CdHg3S2Te2 (Amm2) by DFT (PBEsol) -> lowest zone-centre optic mode frequency (negative when imaginary) 17.16 1/cm
Au2In3Ag (R3m) by r2SCAN meta-GGA -> mean atomic volume 22.8 Å³ per atom